At the DFT-r2SCAN level, Ta2PtSn3 (space group P-4m2) shows a volume of 20.7 Å³/atom. According to r²SCAN+rVV10, trigonal Nb2MgN4 (space group No. 143) has a volume of 12.5 Å³/atom. According to DFT-PBEsol, orthorhombic Pd2Mg2H (space group No. 64) has a volume of 13.2 Å³/atom. At the DFT-r2SCAN level, SnPO3Cl3 (space group C2/m) shows a volume of 21.6 Å³/atom. According to DFT-r2SCAN, orthorhombic Y2Sr3Sb4 (space group No. 26) has a volume of 34.6 Å³/atom. According to DFT-r2SCAN, monoclinic InScSr3Sb4 (space group No. 10) has a volume of 34.9 Å³/atom. According to DFT-r2SCAN, tetragonal PdFe2 (space group No. 139) has a volume of 13.2 Å³/atom. According to DFT-r2SCAN, trigonal Zr7B8N3 (space group No. 164) has a volume of 10.9 Å³/atom. At the DFT-r2SCAN level, monoclinic WTi2LiN5 (space group No. 8) (spin-paired calculation) shows a volume of 10.5 Å³/atom. According to DFT-r2SCAN, monoclinic Al2ZnB2ON4 (space group No. 4) has a volume of 9.7 Å³/atom. At the r²SCAN+rVV10 level, orthorhombic PtAg3SbTe4 (space group No. 29) shows a volume of 25.7 Å³/atom. According to DFT-r2SCAN, TaW (space group R-3m) has a volume of 17.6 Å³/atom. At the DFT-r2SCAN level, tetragonal Sc2Mn2Ba3Si2O5 (space group No. 139) shows a volume of 17.9 Å³/atom. At the r²SCAN+rVV10 level, trigonal Sn2Sb2Te5 (space group No. 164) shows a volume of 32.3 Å³/atom. At the r²SCAN+rVV10 level, Pb2HfO4 (space group Pbam) shows a volume of 17.5 Å³/atom. According to r²SCAN+rVV10, Rh3V2O10 (space group P21/c) has a volume of 12.7 Å³/atom.